DFT results

Compound	Space group	Case	Theory	Remark	Result
GeSi11	P31m	neutral missing Si atom (site 4 of 5), simulation box of 36 atoms	DFT (LDA)	-	calculated energy separation between the highest filled and lowest empty states 0.000 eV
Ta2WMo	P4/mmm	-	EAM (force field)	-	polycrystalline shear modulus in the Voigt-Reuss-Hill approximation 94.74 GPa; E_VRH 249.8 GPa; single-crystal elastic constant C11 330.9 GPa; single-crystal elastic constant C12 177.2 GPa; single-crystal elastic constant C13 178.4 GPa; single-crystal elastic constant C33 333.1 GPa
MnCr2GeSe6	R3	-	hybrid DFT (HSE06)	-	electronic DOS in a window of about ±0.4 eV centered on the Fermi energy 0.200 states/eV per atom; spin polarisation near the Fermi level 27.07 %; max. atomic spin moment m_s 4.397 Bohr magnetons
(11-20)-oriented δ-Al3Ni2 surface	P-3m1	6.0 Å thick film	DFT (r2SCAN)	-	calculated E_g 0.0 eV
(001)-oriented ScTaO4 surface	P2_1	15.4 Å thick film	DFT (r2SCAN)	-	mean nearest-neighbor separation 2.000 Å; extent of the slab's atomic coordinates along the surface normal 14.59 Å; minimum nearest-neighbour distance 1.939 Å
CeCo3B2	P6/mmm	-	hybrid DFT (HSE06)	-	electronic DOS in a window of about ±0.4 eV centered on the Fermi energy 0.376 states/eV per atom
(110)-oriented YAgCuIn surface	F-43m	4.8 Å thick film	WC	-	electronic DOS in a window of about ±0.2 eV centered on the Fermi energy 0.550 states/eV per atom
ordered SrZn2In0.5Al1.5	C222	Ga atom occupying a Zn lattice site (site 2 of 3), 1-in-12 replacement	vdW-DF-cx	doubtful: it includes the strain energy of another functional's geometry	energy of substitution -0.4 eV
La2Ag3GaAl4	P-4m2	neutral La vacancy, 30-atom cell, from the pure elements	DFT-PBEsol	-	formation enthalpy 4.2 eV
Ag2PdO2	C2/m	-	DFT (r2SCAN)	-	formation energy per atom -0.3 eV per atom
(110)-oriented Zr5RuCo4 surface	P4/mmm	4.5 Å thick film	hybrid DFT (HSE06)	doubtful	work function φ 3.9 eV
HfGaS	P4/nmm	neutral S-on-Ga antisite, vs. pure elements, 48 atoms/cell	N12	doubtful: it includes the strain energy of another functional's geometry	formation enthalpy -0.8 eV
W2MoVTe8	P3m1	neutral missing W atom (site 1 of 2), vs. pure elements, 36 atoms/cell	DFT (r2SCAN)	doubtful: it includes the strain energy of another functional's geometry	formation enthalpy 3.1 eV
Y2RuIr3Si4	P-4m2	Ge atom occupying a Si lattice site (site 2 of 3), 1-in-16 replacement	hybrid DFT (HSE06)	-	electronic DOS in a window of about ±0.4 eV centered on the Fermi energy 0.375 states/eV per atom
Ti2TaSi4Ge2	C2	-	HSE03	-	electronic DOS in a window of about ±0.4 eV centered on the Fermi energy 0.265 states/eV per atom; mixing enthalpy with respect to C222 Ti2TaGe6 and C222 Ti2TaSi6 15.26 meV/atom
Ag5F6	C2/m	-	DFT-PBEsol	-	formation energy per atom -0.9 eV per atom